Simulation summary

[PBEsol ΔSCF on r2SCAN+rVV10 geometries] SiO2(101) (α-cristobalite, single SiOH: 4.9 nm⁻²), surface O atom (bonded to H and Si, and to Mo of the adsorbate; 0.3 Å below the adsorbate-free surface's top heavy atom) beside the adsorbed product of the step O-MoOCl3* + H → O-MoOCl2* + HCl (earlier: MoOCl4 binds at O-H and loses Cl as HCl), coverage 0.61 per nm² (remark: its lab check passed, but had no case like this; the product may have lower forms): core-level O 1s binding energy (from the vacuum level of the adsorbate-free surface, calibrated to one measured line) = 539.24 eV, core-level O 1s binding-energy shift (relative to the substrate's own line) = 1.30 eV
[r2SCAN ΔSCF on r2SCAN+rVV10 geometries] hydroxylated (001) surface of monoclinic HfO2 with 7.6 bridging OH groups per nm² (remark: its lab check passed, but had no case like this): core-level O 1s binding energy (interior line, about 5 Å deep, from the vacuum level, calibrated to one measured line) = 535.30 eV